Computed values

* near-interface O vacancy in HfO2/GaAs(110), 0.8 Å into the amorphous HfO2 from interface 1, the upper (110) face of GaAs against HfO2, at a site bonded to 1 Ga + 2 Hf: HISS (remark: one site in one model; one charge is only metastable; a lower structure may be missing; the same calculation in HSE06 missed its lab check) +2/+1 trap level above the GaAs valence band edge -0.03 eV, +2/0 trap level above the GaAs valence band edge -0.08 eV